[optB88-vdW//r2SCAN+rVV10] adsorbate-free amorphous HfO2, reaction Mo(CO)6 → Mo(CO)5* + CO, slab cell with a surface area of 1.19 nm² (remark: not checked against measurements; one patch of a glass that a learned potential made): energy of the adsorbed products relative to the separated reactants = -0.77 eV, ΔE, separated reactants → separated products = -0.53 eV, energy cost of desorbing the volatile by-product = 0.24 eV